First-principles data

| compound | system | theory | remark | energy required for desorption of the etch product [eV] |
|---|---|---|---|---|
| surface-chlorinated monoclinic HfO2(-111) (Cl coverage: 9.2 atoms/nm²) | reaction Hf(CH3)4* → Hf vacancy + Hf(CH3)4(g) at a top Hf atom (originally bonded to 4 O and 3 Cl), periodic surface cell, 1.31 nm² in area | RPBE//r2SCAN+rVV10 | not checked against measurements; includes the strain of a crowded layer; may include a rearrangement of the surface | -0.54 |
| fluorinated wurtzite ZnO(10-10) with 11.9 F/nm² | reaction ZnBr2* → Zn vacancy + ZnBr2(g) at a top Zn atom (originally bonded to 4 F and 1 O), periodic surface cell, 1.34 nm² in area | HSE06-D3(BJ)//r2SCAN+rVV10 | not checked against measurements; a state may be metastable; the surface is metastable, as it has a lower form | 2.40 |
| fluorinated (111) facet of bixbyite In2O3 carrying 3.4 F per square nanometre | reaction In(OCH3)* + 2 F* → In vacancy + InF2(OCH3)(g) at a top In atom (originally bonded to 3 O and 3 F), periodic surface cell, 1.78 nm² in area | RPBE//r2SCAN+rVV10 | not checked against measurements | 3.93 |
| α-AlF3(01-12), five-coordinated site | reaction AlH* + 2 F* → Al vacancy + AlHF2(g) at a top Al atom (originally bonded to 5 F), periodic surface cell, 1.92 nm² in area | r2SCAN+rVV10 | not checked against measurements; a state may be metastable | 4.93 |
| HfF4 (100) | reaction Hf(hfac)3* + F* → Hf vacancy + HfF(hfac)3(g) at a top Hf atom (originally bonded to 6 F), periodic surface cell, 1.52 nm² in area | r2SCAN+rVV10 | not checked against measurements; a state may be metastable; crowded by its periodic images | 3.60 |
| SnF4 (001) | reaction SnCl2* + 2 F* → Sn vacancy + SnF2Cl2(g) at a top Sn atom (originally bonded to 6 F), periodic surface cell, 1.65 nm² in area | r2SCAN+rVV10 | not checked against measurements; a state may be metastable | 3.57 |
| fluorinated alpha-Al2O3(0001), 15.3 F/nm² | reaction AlI* + 2 F* → Al vacancy + AlF2I(g) at a top Al atom (originally bonded to 3 O and 3 F), periodic surface cell, 1.37 nm² in area | RPBE//r2SCAN+rVV10 | not checked against measurements | 0.63 |
| β-ZrF4(-111) | reaction Zr(acac)2* + 2 F* → Zr vacancy + ZrF2(acac)2(g) at a top Zr atom (originally bonded to 6 F), 1.80 nm² cell | ωB97M-V//r2SCAN+rVV10 | not checked against measurements | 2.64 |